Simulation summary

| formula | case | functional | remark | initial-state ΔBE(Ga 1s) vs. the Ga mean in the defect-free film [eV] | Ga 1s binding energy shift in the initial-state approximation, relative to the same atom without the defect [eV] |
|---|---|---|---|---|---|
| a-InGaZnO4 (cooling rate 270 K/ps) | Ga atom (neighbours O at 1.78, 1.84, 1.92 and 1.93 Å; nearest metal Ga at 2.73 Å; 2.01 Å from the defect) at an O vacancy (charge +2; the missing O was bonded to 1 Ga and 2 Zn; nearest metals Ga at 2.0 Å, Ga at 3.0 Å, Zn at 3.0 Å, Zn at 3.0 Å and Ga at 3.1 Å) | DFT-r2SCAN | not checked against measurements; a learned potential made the glass; includes a lasting rearrangement of the glass; without the cell's charged background, about 0.2 eV higher per unit of positive charge; with the core hole its sign may differ | 0.76 | 0.58 |